thermal ALD of Rh on Rh(211) from Rh(acac)(CO)2, then Si2H6 (doses: 10 Pa for 2 s then 100 Pa for 10 s, with 5 s purges, acac: acetylacetonate) was studied in a mean-field microkinetic model on RPBE//rev-vdW-DF2 (worse than guessing on published processes) (remark: this model missed its lab check; every site acts as a step edge in the model; the precursor already loosens a ligand as it lands; the model has no sink for the precursor's carbon, so any that stays limits growth; saturation is unsure, as dense layers rebuild the surface; no growth of Rh, with solid RhSi favoured; that may be false, as this functional puts deposition too far uphill), where its net areal density of Rh atoms added per cycle at 100 °C equals 0.00 atoms/nm², its net areal density of Rh atoms added per cycle at 200 °C equals 0.00 atoms/nm², its net areal density of Rh atoms added per cycle at 300 °C equals 0.00 atoms/nm² and its net areal density of Rh atoms added per cycle at 400 °C equals 0.00 atoms/nm².